Simulation summary

HSE06 on r²SCAN geometries run on amorphous InGaZnO4 quenched at 270 K/ps, O atom (bonded to 1 In and 2 Ga; 3.32 Å from the defect) at an O vacancy (charge +2; the missing O was bonded to 3 In; nearest metals In at 2.3 Å, In at 2.5 Å, In at 2.7 Å, In at 3.2 Å and Ga at 3.5 Å) (remark: such values missed their lab check; a learned potential made the glass) finished: quadrupole coupling C_Q of ¹⁷O = 6.95 MHz